DFT results

According to r2SCAN meta-GGA, the silver zinc oxide Ag2ZnO2 (space group P41212) has an incompressibility of 106 GPa.
According to r²SCAN, quasi-harmonic to first order, NiZn2 intermetallic (space group Cmcm) has an average linear CTE at 300 K (r2SCAN) of 15.7 10⁻⁶/K, an average linear thermal expansion coefficient from 300 to 1000 K calculated with r2SCAN of 16.5 10⁻⁶/K, a r2SCAN-calculated mean Grüneisen constant at 300 K of 2.06 and a constant-volume thermal pressure coefficient at 300 K from the r2SCAN functional of 6.65 MPa/K.
At the r2SCAN meta-GGA level, α-cadmium diphosphide (carriers: holes, per-atom: 0.1) shows a logarithmic average phonon frequency ω_log at 0.1 holes per atom in r2SCAN of 13.9 meV.
According to r2SCAN meta-GGA, the Cs2RbGaOS2(11-1) surface (space group P21/c) has an ionization potential (IP) of 3.5 eV.
At the r2SCAN meta-GGA level, TiRe2O6 (space group P-31m) shows an elastic shear modulus of 138 GPa and a Young's modulus of 356 GPa.
At the r2SCAN meta-GGA level, NaBC (space group P63/mmc) (temperature: 300) shows a max. principal κ_L (300 K, BTE, r2SCAN) of 114.53 W/mK, an isotropic average of the lattice thermal conductivity tensor at 300 K without isotopic disorder (phonon Boltzmann equation, r2SCAN meta-GGA) of 95.35 W/mK, a 4ph scattering rate Γ_4ph normalised by the total rate for heat-carrying modes at 300 K (BTE with r2SCAN force constants) of 9.6 %, a r2SCAN BTE mean free path Λ_50 at 50% thermal conductivity accumulation at 300 K of 52.5 nm, a r2SCAN phonon thermal conductivity in the a direction at 300 K from Boltzmann transport theory of 114.53 W/mK and a lattice thermal conductivity along the b axis at 300 K (BTE, r2SCAN) of 114.53 W/mK.
At the r2SCAN meta-GGA level, CaLaHOCl2 (space group P4/nmm) shows an enthalpy of formation of -2.6 eV atom⁻¹.
At the r2SCAN meta-GGA level, the strontium bismuth oxide Sr4Bi2O (space group I4/mmm) shows a magnetization M of 0.0 Bohr magnetons per atom.
According to r2SCAN meta-GGA, h-ditungsten trinitride has a theoretical energy gap of 0.0 eV.
According to DFT (PBEsol), the cobalt gallium nitride CoGa4N5 (space group P3m1) has a magnetization M of 0.0 Bohr magnetons per atom.
At the r2SCAN meta-GGA level, Cu4MgNiGa2S8 (space group I-4m2) (wavelength: 555, thickness: 200) shows a reflectivity difference ΔR between polarisations at λ = 555 nm of 1 points.
At the HSE06, with r²SCAN's spin-orbit correction level, SnGeO3 (space group R-3) shows a theoretical absorber energy bandgap (E_g) in the photodiode of 2.59 eV.